Computed values

According to r2SCAN, a defect pair of Ti at the Si position and S at the C position in 4H-silicon carbide (4H, q = +2, sites: C (4 Si at 1.89 Å) and Si (4 C at 1.88–1.89 Å)) (remark: such values missed their lab check) has an initial-state Si 2p binding-energy shift from the perfect crystal (one atom 5.5 Å from the defect's centre) of 0.99 eV.